compound	symmetry	case	functional	result
tetragonal Co2 Fe3	I4/mmm	-	PBEsol+DMFT	largest persistent d-electron local moment in the paramagnet 2.003 μB; maximum short-time (τ = 0) d-shell moment 2.450 μB
InAlPBi	P3m1	on the lattice of InAlPSb	SevenNet-l3i5 (machine-learned potential)	GH 16.99 GPa; VRH Young's modulus 46.22 GPa; C11 68.19 GPa; C12 37.39 GPa; C13 46.37 GPa; C33 122.2 GPa
TiCo2IrSi5	P3m1	+0.5% biaxial strain in the (0001) plane	PBEsol	average volume per atom 14.0 Å³ per atom
tetragonal Ge2 Ti1 Zr2	P4/mbm	-	OFR2	average volume per atom 18.1 Å³ per atom